SrBiS2Cl in C2/m by r2SCAN+D4 → conduction-band effective mass 0.40 mₑ
Sr2GaGe in Amm2 by PBEsol (remark: doubtful) → e-ph coupling constant 0.272, electron MFP at 300 K 5.238 nm
Sc3Ag2Zn in P4/mmm by MS-PBEl → average volume per atom 19.7 A^3/atom
intermetallic BaIrNiAu in R3m, on the lattice of BaIrNiCu by HSE12+SOC → density of electronic states g(E) within roughly 0.2 eV on either side of the Fermi level 0.264 states/eV per atom, Fermi velocity averaged over the Fermi surface 7.162 10⁵ m/s